First-principles data

[r2SCAN] Hf0.5Zr0.5O2 + 6.25 at.% Si (cation basis), orthorhombic Pbca, antipolar, polar-phase (111) in-plane lattice, ε_∥ = +2%, this phase in its lowest-energy epitaxial orientation, single quasirandom Hf15Zr15Si2O64 supercell (remark: not checked against measurements): energy relative to the monoclinic film = 53.0 meV per formula unit